Simulation summary

Compound	Symmetry	Theory	G-modulus [GPa]	Young's modulus (Y) [GPa]
CrFeAl4	P1	r2SCAN meta-GGA	53	137